compound	case	functional	remark	ΔBE(Zn 2p3/2) vs. the substrate peak [eV]
bare wurtzite ZnO(10-10)	surface Zn atom (bonded to 3 O, and to C of the adsorbate; 0.3 Å above the adsorbate-free surface's top heavy atom) beside the adsorbed product of the step InMe3 → InMe2* + Me*, coverage 0.75 per nm²	HSE06 ΔSCF on r²SCAN+rVV10 geometries	its lab check passed, but had no case like this; the product may have lower forms	-0.36